Computed values

## fragmentation of adsorbed Co(CO)$_{3}$ into Co(CO)$_{2}$ and CO adspecies on Si-terminated CoSi$_{2}$(111)
harmonic transition-state theory on rev-vdW-DF2 results
remark: this method missed its lab check on barriers; no saddle, as the path falls straight to the products
log10(k$_{1}$/s⁻¹), forward step, T = 200 °C: 9.8
log10(k$_{1}$/s⁻¹), forward step, T = 300 °C: 10.2
log10(k$_{1}$/s⁻¹), forward step, T = 400 °C: 10.4
base-10 logarithm of the per-site reverse rate constant in s⁻¹ at 300 °C and unit coverages: 1.4

## the bcc W(110) / about 10 Å of melt-quenched W5Si3 / bcc W(110) junction, mean of 3 small samples, listed from the bottom up, close-packed rows parallel
r²SCAN + Landauer transport results
remark: this method missed its lab check on sharp joins of pure metals; a learned potential made the glass; the film has at least partly crystallized
area-normalized resistance: 3.56 fΩ m²

## amorphous In-Ga-Zn-O (In:Ga:Zn = 1:3:6), Zn atom (bonded to 4 O at 1.89 to 2.12 Å), defect-free quenched configuration #3
r²SCAN results
remark: such values missed their lab check; a learned potential made the glass
electric quadrupole interaction constant C_Q(⁶⁷Zn): 25.3 MHz
asymmetry η$_{Q}$ of the quadrupole coupling tensor: 0.71

## aqueous half-reaction [Cu(C2H3N3)(H2O)5]²⁺ + e⁻ ⇌ [Cu(C2H3N3)(H2O)2]⁺ + 3 H2O, ligand, in any protonation state: 1,2,3-triazole
r²SCAN-D4/SMD//B3LYP-D4 with 12 explicit outer waters results
remark: the method's mean absolute error on like measurements is 0.30 V
standard reduction potential E° versus the standard hydrogen electrode: 0.24 V

## the gas-phase reaction In(dmap)3 + H2O → In(OH)(dmap)2 + Hdmap, dmap: 1-dimethylamino-2-propoxo
ωB97M(2)//PBE0-D3(BJ) results
remark: not checked against measurements
ΔrH(298 K): 17.9 kJ/mol

## amorphous In-Ga-Zn-O (In:Ga:Zn = 2:2:1), O atom (neighbours Ga at 1.82 Å (which has 4 O), Ga at 1.86 Å (4 O), In at 2.16 Å (4 O); 2.82 Å from the defect) at interstitial H (charge -1; as H on metal; nearest metals In at 1.7 Å, Ga at 2.5 Å, Ga at 2.6 Å, Zn at 3.2 Å and Ga at 3.3 Å)
HSE06 ΔSCF on r²SCAN geometries results
remark: not checked against measurements; a learned potential made the glass; usually not the lowest form at this charge; includes a lasting rearrangement of the glass; without the cell's charged background, about 0.2 eV higher per unit of positive charge
O 1s core-level shift (CLS) from the mean O binding energy in the pristine film: 0.01 eV

## Al on In's site with added H near the interface of amorphous HfO2 on amorphous In2O3, 3.0 Å into the amorphous In2O3 from interface 1
HSE results
remark: one site in one model
spin-only total magnetic moment of the supercell, charge state +3: 0.00 μ_B

## wurtzite GaN with Zn on 8.33% of the cation sites and Si on 8.33% of the cation sites, stress-free, one quasi-random Ga40Zn4Si4N48 cell, single domain
LDA results
remark: not checked against measurements
e33: 0.78 C/m2
e31: -0.48 C/m2
e15: -0.31 C/m2
piezoelectric stress constant e$_{31}$,f of a clamped thin film: -0.68 C/m2

## Si(100)-p(2×2) (clean, buckled dimers), P atom (bonded to 3 Cl, and to Si of the surface) of intact adsorbed PCl3, surface coverage 0.85 nm⁻²
r²SCAN ΔSCF on r²SCAN+rVV10 geometries results
remark: its lab check passed, but had no case like this; at best metastable, as a reacted form is lower; less sure, as electrons probably drifted into a level that the hole pulls down
phosphorus 2p3/2 ionisation energy referred to the adsorbate-free surface's vacuum level after calibration against a single measured line: 138.13 eV

## PH$_{2}$* dissociation to PH* + H* at the (111) surface of iridium
optB88-vdW//rev-vdW-DF2 results
remark: the same calculation in rev-vdW-DF2 missed its lab check
activation barrier relative to the adsorbed reactant: 0.30 eV

## Ca-doped antipolar orthorhombic Pbca ZrO$_{2}$ with 3.12% Ca on the cation sites and 1.56% charge-compensating O vacancies on the O sites, 0% biaxial strain relative to the polar phase's (001) plane, lowest-energy orientation for this phase, one Zr$_{31}$CaO$_{63}$ SQS cell
GGA-PBEsol results
remark: not checked against measurements
relative energy with respect to the ferroelectric Pca2_1 film: -8.2 meV per formula unit

## gaseous GeEt3Cl⁻, doublet, anion of: chlorotriethylgermane
ωB97X-D3(BJ) results
remark: the ion is at best metastable
highest Hirshfeld spin population on one ethyl ligand: 0.17
Hirshfeld spin density on Cl: 0.16

## LiSr$_{2}$Ge$_{3}$ in Fddd, r2SCAN-relaxed structure, a < b < c
PBEsol + Boltzmann transport with a constant mean free path results
remark: not checked against measurements
transverse ordinary magnetoresistance Δρ/ρ$_{0}$ (three-axis mean, B × mean free path = 100 T·nm): 3.2 %
transverse ordinary magnetoresistance Δρ/ρ$_{0}$ (three-axis mean, B × mean free path = 1000 T·nm): 97 %
longitudinal orbital magnetoresistance Δρ/ρ at Bℓ = 100 T nm, averaged over three axes: 1.2 %
longitudinal orbital magnetoresistance Δρ/ρ at Bℓ = 1000 T nm, averaged over three axes: 19 %

## amorphous InGaZnO$_{4}$ generated with a cooling rate of 3 K/ps, O atom (neighbours Ga at 1.89 Å (which has 3 O), In at 2.15 Å (6 O), Zn at 2.16 Å (5 O), In at 2.30 Å (6 O); 3.28 Å from the defect) at an O vacancy (charge +1; the missing O was bonded to 1 Ga and 2 Zn; nearest metals Ga at 1.8 Å, Zn at 2.1 Å, Zn at 2.1 Å, Zn at 3.2 Å and Zn at 3.5 Å)
LAK on r²SCAN geometries results
remark: a learned potential made the glass; this form is never the stable one in HSE06
site-projected s spin magnetisation (PAW sphere): 0.004 electrons
p-electron spin moment of the atom within its PAW sphere: 0.048 electrons

## ZnCl2 adsorbed on Ru(0001)
rev-vdW-DF2 results
remark: some starts fell apart, so it may be short-lived
shortest Zn–Ru bond length between adsorbate and surface: 2.57 Å
shortest Cl–Ru bond length between adsorbate and surface: 2.51 Å
maximum Zn-Cl bond length within the adsorbate: 2.38 Å

## the reaction Ni(dmap)2(g) + 2 SiH3Cl(g) → NiSi(s) + 2 CH3N(CH3)CH2C(CH3)O(g) + SiCl2(g) + 4 H2(g), dmap: 1-dimethylamino-2-propoxide
rev-vdW-DF2 results
remark: this method missed its lab check, putting depositions too far uphill
reaction energy (electronic): 1.13 eV
Δ$_{r}$G at 200 °C, p$_{i}$ = 1 bar for every gas: -2.33 eV
Δ$_{r}$G at 300 °C, p$_{i}$ = 1 bar for every gas: -2.94 eV
Δ$_{r}$G at 400 °C, p$_{i}$ = 1 bar for every gas: -3.57 eV